Simulation summary

- P at a Σ = 5 (001) twist boundary in fcc Cu, solute at the most compressed Cu site of the GB, 1 atom per 0.64 nm²: r2SCAN (remark: this method missed its lab check) segregation energy ΔE_seg from a bulk Cu substitutional site (negative if bound) 0.00 eV